DFT-HSE06 predicts that ordered Cd0.5Zn0.5Se0.875Te0.125 [P3m1] (+2.25% [11-20]/[0001] shear strain) has a calculated band gap of 0.74 eV. DFT-r2SCAN predicts that ordered CuGeS0.5Se1.5 [Cmmm] has a calculated band gap of 0.00 eV. HISS predicts that TaAs [I4_1md] (under uniaxial strain of -1% in the [100] direction) has a calculated band gap of 0.00 eV. TASK gives ordered In0.75Al0.125Ga0.125As [Amm2] a calculated band gap of 1.01 eV.